DFT-r2SCAN run on In3AlN4 (R-3m) finished: volume = 11.6 Å³/atom
MACE-MPA-0+D3(BJ) (machine-learned potential) run on PtN2O2 (R-3m), +4.5% biaxial strain in the (0001) plane (remark: doubtful: it relaxed to a cell whose proportions differ from the given one's by over 8%) finished: volume = 15.9 Å³/atom
PET-OMat-S (machine-learned potential) run on Li2TaNbO6 (Amm2), -0.5% biaxial strain in the (001) plane finished: volume = 14.3 Å³/atom
DFT-r2SCAN run on Mg4SSe3 (I-42m) finished: volume = 25.3 Å³/atom